DFT results

Mg₃Zn₃GeSe₈ (space group C2/m) / PBEsol / lowest zone-center optical phonon frequency (negative if imaginary) -80.78 cm^-1
ScMnNiPt (space group F4̄3m) / r²SCAN+SOC / net magnetic moment μ 1.22 μB/atom
Sn₇PbO₁₂ (space group P1) / r2SCAN / hole conductivity effective mass (directional harmonic mean) 1.225 m₀ / highest zone-center phonon frequency of the computed cell 634.1 cm^-1 / energy relative to the composition-weighted average of Pb₂O₃ and Sn₂O₃ in their P21/c forms 67.71 meV/atom
ScZn₃GaSe₆ (space group R3m) / PBEsol / lowest zone-center optical phonon frequency (negative if imaginary) 26.25 cm^-1
Ba6HfO8 (space group Fm-3m), at 1 GPa / PBEsol / lowest zone-center optical phonon frequency (negative if imaginary) 22.22 cm^-1 / relative permittivity εr (electronic contribution, averaged over directions) 3.995 / isotropically averaged refractive index n(λ → ∞) 1.999 / optical birefringence (extraordinary minus ordinary) 0.000
Cs₂SeI₄ (space group I4/mmm) / DD-RSH-CAM / calculated lowest direct bandgap 3.653 eV
YOH (space group R3̄m) / MS0 / calculated E_gap 3.58 eV [measured: YOH (fcc): optical gap = 3.6 eV (film, direct allowed transitions, approximate value)]
HfPdGe (space group P6₃mc) / LDA / calculated E_gap 0.00 eV
TbGeBi (space group Cmcm) / r2SCAN / E_f -0.70 eV per atom
Ba₂Li₃Ge (space group R3̄m) / HSE06 (remark: doubtful: it relaxed to a cell whose proportions differ from the given one's by over 8%) / E_f -0.11 eV per atom
Cd₂Zn₄S₃Se₃ (space group P3m1), +1% biaxial strain in the (10-10) plane / HSE06 / lowest zone-center optical phonon frequency (negative if imaginary) 29.21 cm^-1
stibnite Sb₂S₃ (space group Pnma), +2% uniaxial strain along [001] / PBEsol0 / calculated E_gap 2.62 eV [measured: unstrained Sb2S3 (antimonite, Pnma): band gap = 1.7 eV]
Cs₂GeP₂ (space group Ibam) / PBEsol / V/N 33.2 Å³/atom
YPb₂NbO₆ (space group C2/m) / r2SCAN / lowest zone-center optical phonon frequency (negative if imaginary) -59.53 cm^-1 / relative permittivity εr (electronic contribution, averaged over directions) 5.914 / isotropically averaged refractive index n(λ → ∞) 2.432
ScInS₃ (space group P2₁/m), +1.5% uniaxial strain along [010] / HSE06+D3 (remark: without LO-TO splitting) / highest optical phonon frequency at Γ 384 cm^-1
LuMgNO (space group P4/mmm) / r²SCAN+rVV10 / E_f -2.45 eV per atom
LaYCu₂Al₆ (space group Amm2) / r2SCAN / density 4.558 g/cc / average nearest-neighbor distance ⟨dNN⟩ 2.554 Å / lattice parameter along the a axis 5.956 Å / b lattice parameter 5.949 Å / unit-cell parameter c 10.63 Å / average distance from the Al site to its first coordination shell 2.433 Å
KAgH₂F₄ (space group I422) / LDA / V/N 11.1 Å³/atom
FeAlGe (space group P4/nmm), +6.75% shear strain between [110] and [001] / HSE06 / lowest zone-center optical phonon frequency (negative if imaginary) 154.8 cm^-1
Zn₂CdHgS₃Se (space group Amm2) / PBEsol / E_f -0.58 eV per atom
Ag₂MnZrSe₄ (space group Fmm2) / optPBE-vdW / hole conductivity effective mass (directional harmonic mean) 0.824 m₀ / largest single-site spin moment (m_max) 4.169 μB
B₄NPAs₂ (space group P4̄m2) / PBEsol / E_f -0.04 eV per atom
HfPt2SSe5 (space group P3m1) / r²SCAN+rVV10 (remark: without LO-TO splitting) / highest optical phonon frequency at Γ 318 cm^-1
In₄PAs₃ (space group P4̄m2) / GFN1-xTB (tight binding) / V/N 27.7 Å³/atom